| Formula | Symmetry | System | Method | Remark | IP [eV] |
|---|---|---|---|---|---|
| NaAlSi | P4/nmm | (100) surface, 12.3 Å film | r²SCAN+D3(BJ) | - | 3.44 |
| Li3ClI2 | Imm2 | (100) surface, 8.6 Å film | BEEF-vdW | - | 6.76 |
| InFrO₂(110) surface | I4̄2d, tetragonal | film 6.7 angstroms in thickness | r2SCAN | - | 4.57 |
| Ca2NCl | P63/mmc | (11-20) surface, 9.0 Å film | r²SCAN+D3(BJ) | doubtful: the result may owe much to the strain of another method's geometry | 3.42 |
| CrAgSrTe₃(010) surface | P2₁/m, monoclinic | film 8.4 angstroms in thickness | PBEsol | - | 4.21 |
| Cs2PbSbH | P21/m | (010) surface, 7.0 Å film | rMS-RPBEl | - | 2.89 |
| AgRbO₂(100) surface | Cmcm, orthorhombic | film 4.6 angstroms in thickness | HSE06 | - | 4.47 |
| PtS₂Cl₂ | C2/m, monoclinic | sheet, 4-layer-thick film | TASK | - | 7.14 |